Cu2NiO3 (P4_2/mmc, #131), -1.2% [110] uniaxial strain by AM05 => density of states within about 0.4 eV of the Fermi level 0.628 states/eV per atom
ordered W0.5Mo0.5SeTe (P2_1/m, #11), +1.5% [100] uniaxial strain by LDA => density of states within about 0.4 eV of the Fermi level 0.346 states/eV per atom
W3ZrSe8 (Pmm2, #25) by LDA => density of states within about 0.4 eV of the Fermi level 0.330 states/eV per atom
VSnSe4 (P2/m, #10) by LDA => density of states within about 0.4 eV of the Fermi level 0.579 states/eV per atom, largest spin moment on one atom 0.585 μB
Ti3C2Si MAX phase by LDA => density of states within about 0.4 eV of the Fermi level 0.314 states/eV per atom
TaW2MoS8 (P-6m2, #187), +1% isotropic strain within the (0001) plane by GFN1-xTB (tight binding) => density of states within about 0.4 eV of the Fermi level 0.241 states/eV per atom, energy relative to the unstrained cell 2.304 meV/atom, mean in-plane stress, positive in tension 2.076 GPa
ordered Sn0.25Ge1.75C (Cm, #8) by revPBE => density of states within about 0.4 eV of the Fermi level 0.128 states/eV per atom
TiTaO4 (Pmn2_1, #31), -2% isotropic strain within the (100) plane by LAK => density of states within about 0.4 eV of the Fermi level 0.367 states/eV per atom, spin polarisation near the Fermi level 46.29 %, largest spin moment on one atom 0.508 μB
Nb3Te4 (P6_3/m, #176) by WC => density of states within about 0.4 eV of the Fermi level 0.450 states/eV per atom
HfTiVN3 (P-3m1), P-3m1 order with 33% unlike pairs by GGA-PBE => density of states within about 0.4 eV of the Fermi level 0.534 states/eV per atom
AlB5P6 (Amm2, #38) by PBE+D3(BJ) => density of states within about 0.4 eV of the Fermi level 0.062 states/eV per atom
TaMoS4 (P-3m1, #164), -0.8% isotropic strain within the (10-10) plane by LDA (remark: doubtful) => density of states within about 0.4 eV of the Fermi level 0.320 states/eV per atom
ordered TaW0.5Mo0.5S4 (Pmm2, #25), -3% isotropic strain within the (010) plane by r2SCAN+D3(BJ) => density of states within about 0.4 eV of the Fermi level 0.403 states/eV per atom, energy relative to the unstrained cell 31.91 meV/atom, mean in-plane stress, positive in tension -9.220 GPa
ordered Hf0.25Zr0.25Ti0.5IrSi (Pm, #6) by GGA-PBE => density of states within about 0.4 eV of the Fermi level 0.602 states/eV per atom
ZrTaW4N6 (P3m1, #156), +1.5% isotropic strain within the (0001) plane by GGA-PBEsol => density of states within about 0.4 eV of the Fermi level 0.449 states/eV per atom, mean in-plane stress, positive in tension 9.073 GPa
HFeS2 (P-1, #2), P = 6 GPa by MS2 => density of states within about 0.4 eV of the Fermi level 0.281 states/eV per atom
Mn2Fe2PdNi11 (Amm2, #38), -1% isotropic strain within the (100) plane by GGA-PBEsol => density of states within about 0.4 eV of the Fermi level 0.845 states/eV per atom, spin polarisation near the Fermi level -21.13 %, largest spin moment on one atom 3.262 μB, energy relative to the unstrained cell 1.915 meV/atom, mean in-plane stress, positive in tension -2.719 GPa
W2RuFe3 (Ama2, #40) by GGA-PBEsol => density of states within about 0.4 eV of the Fermi level 1.152 states/eV per atom, spin polarisation near the Fermi level 6.28 %, largest spin moment on one atom 1.234 μB
Ag3CuNi2Sn2 (Pm, #6), (001) biaxial strain, ε∥ = +2%, ε⊥ = 0 by LDA => density of states within about 0.4 eV of the Fermi level 0.451 states/eV per atom
Li3Fe3NbO8 (R-3m, #166) by r²SCAN => density of states within about 0.4 eV of the Fermi level 0.250 states/eV per atom, spin polarisation near the Fermi level -100 %, largest spin moment on one atom 3.972 μB
Fe7Co3Pd3Ni (P4mm, #99), +1.2% isotropic strain within the (001) plane by GGA-PBE (remark: doubtful: the average over energy may be far from the value at the Fermi level itself, and can even change the other way) => density of states within about 0.4 eV of the Fermi level 0.915 states/eV per atom, spin polarisation near the Fermi level -66.96 %
WTeReO9 (P3m1, #156) by GGA-PBE (remark: doubtful: the average over energy may be far from the value at the Fermi level itself, and can even change the other way) => density of states within about 0.4 eV of the Fermi level 0.250 states/eV per atom
WSe3 (P6/mmm) by r²SCAN => density of states within about 0.4 eV of the Fermi level 0.671 states/eV per atom
CuRh2O4 (Fd-3m) by GGA-PBEsol (remark: doubtful) => density of states within about 0.4 eV of the Fermi level 0.653 states/eV per atom, spin polarisation near the Fermi level -25.38 %